Calculated properties

TaNb5Te6 (space group P-62m)
functional: DFT-r2SCAN
crystal density: 9.029 g/cm³
mean distance to the closest neighbouring atom: 2.810 Å
cell parameter a: 6.377 Å
lattice constant c: 7.368 Å
average bond length from Nb to its 6 closest atoms: 2.814 Å
average bond length from Ta to its 6 closest atoms: 2.807 Å

ordered AgI0.25Cl0.75 (space group Pm-3m, No. 221)
functional: DFT-PBEsol
crystal density: 6.258 g/cm³
mean distance to the closest neighbouring atom: 2.804 Å
cell parameter a: 5.608 Å
average bond length from Cl to its 6 closest atoms: 2.804 Å
average bond length from I to its 6 closest atoms: 2.804 Å

KScSe2 (space group R-3m)
functional: DFT-r2SCAN
crystal density: 3.837 g/cm³
mean distance to the closest neighbouring atom: 2.873 Å
cell parameter a: 4.000 Å
lattice constant c: 22.68 Å
mean K-site bond distance (CN = 6): 3.257 Å

SrS2 (space group Immm, No. 71)
functional: DFT-HSE06
crystal density: 3.143 g/cm³
mean distance to the closest neighbouring atom: 2.416 Å
cell parameter a: 5.236 Å
unit-cell parameter b: 5.329 Å
lattice constant c: 5.746 Å
mean Sr-site bond distance (CN = 8): 3.076 Å

Cu3PtCa2 (space group R-3m, No. 166)
functional: DFT-r2SCAN
crystal density: 7.493 g/cm³
mean distance to the closest neighbouring atom: 2.765 Å
cell parameter a: 5.211 Å
lattice constant c: 13.17 Å
mean Cu-site bond distance (CN = 6): 2.624 Å

AgMnCaGe2 (space group F222, No. 22)
functional: DFT-r2SCAN
crystal density: 5.833 g/cm³
mean distance to the closest neighbouring atom: 2.676 Å
average bond length from Ag to its 4 closest atoms: 2.602 Å
average bond length from Mn to its 4 closest atoms: 2.602 Å

Zn2PtO4 (space group Cmmm)
functional: DFT-r2SCAN
crystal density: 8.134 g/cm³
mean distance to the closest neighbouring atom: 2.055 Å
cell parameter a: 5.996 Å
unit-cell parameter b: 8.663 Å
lattice constant c: 3.064 Å
mean Zn-site bond distance (CN = 6): 2.157 Å

IrSn (space group Cmcm)
functional: DFT-PBEsol
crystal density: 13.45 g/cm³
mean distance to the closest neighbouring atom: 2.691 Å
cell parameter a: 3.993 Å
unit-cell parameter b: 6.878 Å
lattice constant c: 5.592 Å
mean Sn-site bond distance (CN = 8): 2.920 Å

GaMo2Ti (space group P4/mmm, No. 123)
functional: DFT-r2SCAN
crystal density: 8.387 g/cm³
mean distance to the closest neighbouring atom: 2.680 Å
cell parameter a: 3.791 Å
lattice constant c: 4.264 Å
mean Mo-site bond distance (CN = 12): 2.795 Å

GaPt2Si (space group P4/mmm, No. 123)
functional: DFT-r2SCAN
crystal density: 13.85 g/cm³
mean distance to the closest neighbouring atom: 2.622 Å
cell parameter a: 3.014 Å
lattice constant c: 6.444 Å
mean Pt-site bond distance (CN = 13): 2.794 Å

Ba2Lu2O5 (space group P4/mmm)
functional: DFT-r2SCAN
crystal density: 7.571 g/cm³
mean distance to the closest neighbouring atom: 2.302 Å
cell parameter a: 4.307 Å
lattice constant c: 8.331 Å
mean Lu-site bond distance (CN = 5): 2.154 Å

ordered SrHf0.5Zr0.5O3 (space group Cm, No. 8)
functional: DFT-r2SCAN
crystal density: 5.903 g/cm³
mean distance to the closest neighbouring atom: 2.104 Å
unit-cell parameter b: 3.872 Å
lattice constant c: 6.758 Å
β (conventional cell): 96.41 deg
average bond length from Zr to its 6 closest atoms: 2.129 Å